Calculated properties

| Compound | Symmetry | System | Method | Calculated band gap [eV] |
|---|---|---|---|---|
| ordered InGa₀.₅Al₀.₅O₃ | No. 187 | under uniaxial strain of +2% in the [0001] direction | DFT-PBE | 1.6 |
| cubic caesium hexafluoroaluminate | No. 225 | under uniaxial strain of +0.5% in the [110] direction | DFT-r2SCAN | 7.4 |